MS2 predicts that Ta2ReRu in Fm-3m has a lowest optical phonon at the zone centre (negative if imaginary) of 152.8 cm⁻¹. r2SCAN predicts that the titanium niobium tantalum carbide TiNb2TaC4 in P2/m (+2.4% uniaxial strain along [010]) has a lowest optical phonon at the zone centre (negative if imaginary) of 113.4 cm⁻¹. PBEsol predicts that anatase TiO2 in I41/amd (+4.5% shear strain between [110] and [001]) (remark: doubtful: the differences between the cells may be largely numerical noise or rounding) has a lowest optical phonon at the zone centre (negative if imaginary) of 139.4 cm⁻¹. PBEsol gives In3GaAl2Sb6 in P-4m2 (-2% biaxial strain in the (001) plane) a lowest optical phonon at the zone centre (negative if imaginary) of 30.19 cm⁻¹.